First-principles data

r²SCAN ΔSCF on r²SCAN+rVV10 geometries predicts that a C atom (bonded to H, 2 C and Co; one of 2 alike) of intact adsorbed CoCp(CO)2 on pristine Al(111) (coverage 0.91 per nm²) (remark: not checked against measurements; partly dissociated, with a bond stretched by over 18%) has a core-level C 1s binding-energy shift (relative to C bonded to H, 2 C and Co in gaseous CoCp(CO)2, after adding the adsorbate-free surface's work function) of -2.58 eV, an initial-state part of the C 1s shift (relative to C bonded to H, 2 C and Co in gaseous CoCp(CO)2, after adding the adsorbate-free surface's work function) of -0.34 eV and a final-state (screening) part of the C 1s shift (relative to C bonded to H, 2 C and Co in gaseous CoCp(CO)2, after adding the adsorbate-free surface's work function) of -2.24 eV.
HSE06 ΔSCF on r²SCAN+rVV10 geometries predicts that a C atom (in C4HF6; bonded to 2 F and C) of reacted hexafluorobutadiene (turned into C4HF6 (with H from the slab, on Hf and O)) on (001)-oriented monoclinic HfO$_2$ after surface hydroxylation (7.6 × 10¹⁴ OH/cm² in bridging sites) (coverage 0.95 per nm²) (remark: not checked against measurements; other products may be lower; less sure, as electrons probably drifted into a level that the hole pulls down) has a C 1s BE shift (reference: C attached to C and 2 F in C$_4$F$_6$ vapor) of -0.63 eV.
r²SCAN ΔSCF on r²SCAN+rVV10 geometries gives a C atom (in C6H18N3Si; bonded to 3 H and N; C-N 1.45 Å) of reacted SiH(NMe2)3 (split into C6H18N3Si (on Ru) and H (on Ru)) on pristine Ru(0001) (coverage 0.99 per nm²) (remark: not checked against measurements; other products may be lower; the hole is probably overscreened in this small cell) a work-function-corrected C 1s BE shift (adsorbate-free surface Φ added) relative to C coordinated to 3 H and one N in tris(dimethylamino)silane (TDMAS) vapor of -0.55 eV.
all-electron r²SCAN ΔSCF on r²SCAN+rVV10 geometries predicts that a C atom (bonded to H, 2 C and In; one of 5 alike) of gaseous (cyclopentadienyl)indium (InCp) (isolated molecule) (remark: its lab check passed, but lacked some of these elements) has a carbon 1s core-electron binding energy shift (ΔCEBE) from C bonded to 4 H in gaseous CH$_4$ of -0.99 eV.
PBEsol ΔSCF on r²SCAN+rVV10 geometries predicts that a C atom (in C10H24N3O3W; bonded to N and 3 C; one of 2 alike) of the adsorbed product of the step O-W(NtBu)2(NMe2)* + O3 → O-W(NtBu)2(NMeCH2-OOOH)* (earlier: W(NtBu)2(NMe2)2 binds at O-H and loses NMe2 as HNMe2) on α-cristobalite SiO2(101) with 4.9 single silanols per nm² (coverage 0.61 per nm²) (remark: not checked against measurements; the product may have lower forms) has a core-level C 1s binding-energy shift (relative to C bonded to N and 3 C in gaseous W(NtBu)2(NMe2)2) of 0.32 eV.
HSE06 ΔSCF on r²SCAN+rVV10 geometries gives a C atom (bonded to 3 H and C) of intact adsorbed BuSH on clean monoclinic ZrO$_2$($\bar{1}$11) surface (coverage 0.75 per nm²) (remark: not checked against measurements; at best metastable, as a reacted form is lower) a core-level C 1s binding-energy shift (relative to C bonded to 3 H and C in gaseous BuSH) of -0.93 eV.
r²SCAN ΔSCF on r²SCAN+rVV10 geometries gives a C atom (bonded to 3 H and C; one of 2 alike) of intact adsorbed iPrOH on bare RuAl(110) (coverage 1.00 per nm²) (remark: not checked against measurements) a core-level C 1s binding-energy shift (relative to C bonded to 3 H and C in gaseous iPrOH, a mean over 2 such atoms, after adding the adsorbate-free surface's work function) of -1.11 eV, an initial-state part of the C 1s shift (relative to C bonded to 3 H and C in gaseous iPrOH, a mean over 2 such atoms, after adding the adsorbate-free surface's work function) of 1.33 eV and a final-state (screening) part of the C 1s shift (relative to C bonded to 3 H and C in gaseous iPrOH, a mean over 2 such atoms, after adding the adsorbate-free surface's work function) of -2.44 eV.
PBEsol ΔSCF on r²SCAN+rVV10 geometries predicts that a C atom (bonded to O and Cr; one of 3 alike) of intact adsorbed Cr(CO)6 on pristine Mo(110) (coverage 0.89 per nm²) (remark: not checked against measurements) has a C 1s CLS with the bare substrate's work function added, vs. gaseous Cr(CO)$_6$ (C site bonded to O and Cr) of -2.67 eV.
RPBE ΔSCF on r²SCAN+rVV10 geometries predicts that a C atom (bonded to N and 2 C, and to Ir of the surface; one of 2 alike) of intact adsorbed benzotriazole on pristine Ir(111) (coverage 0.98 per nm²) (remark: not checked against measurements) has a core-level C 1s binding-energy shift (relative to C bonded to N and 2 C in gaseous benzotriazole, a mean over 2 such atoms, after adding the adsorbate-free surface's work function) of -0.70 eV.
HSE06 ΔSCF on r²SCAN+rVV10 geometries predicts that a C atom (in C2H5; bonded to 3 H and C) of reacted AlEt3 (split into C4H10AlCl (with Cl from the slab, with no bond to the surface) and C2H5 (on Si)) on dimerized (100) surface of Si$_{0.5}$Ge$_{0.5}$ with (2×1) periodicity and one chlorine atom adsorbed on each dimer atom (coverage 0.82 per nm²) (remark: not checked against measurements; one random arrangement of the alloy; other products may be lower) has a C 1s binding energy shift relative to C bonded to 3 H and C in gas-phase AlEt3 of -0.60 eV.
HSE06 ΔSCF on r²SCAN+rVV10 geometries predicts that a C atom (in C3H7O; bonded to H, O and 2 C) of reacted AlMe2(OiPr) (split into Al (on N), 2 × CH3 (on Si) and C3H7O (on Si)) on bare β-Si3N4(0001) (coverage 0.67 per nm²) (remark: not checked against measurements; the surface is metastable, as it has a lower form; other products may be lower) has a ΔBE(C 1s) vs. C bonded to H, O and 2 C in AlMe2(OiPr)(g) of 0.32 eV.
PBEsol ΔSCF on r²SCAN+rVV10 geometries predicts that a C atom (in C4F5; bonded to F and 2 C, and to O of the surface) of reacted hexafluorobutadiene (split into F (on Ga) and C4F5 (on Ga and O)) on clean β-Ga$_2$O$_3$(010) surface (coverage 0.73 per nm²) (remark: not checked against measurements; the surface is metastable, as it has a lower form; other products may be lower) has a shift in C 1s binding energy relative to the C with 2 C and F neighbours in gaseous C$_4$F$_6$ of 0.13 eV.
HSE06 ΔSCF on r²SCAN+rVV10 geometries predicts that a C atom (bonded to 3 H and C; one of 2 alike) of intact adsorbed Mg(EtCp)2 on hydroxylated α-Al$_2$O$_3$(0001) (15.3 bridging OH/nm²) (coverage 0.73 per nm²) (remark: not checked against measurements; partly dissociated, with a bond stretched by over 18%) has a core-level C 1s binding-energy shift (relative to C bonded to 3 H and C in gaseous Mg(EtCp)2, a mean over 2 such atoms) of -2.16 eV.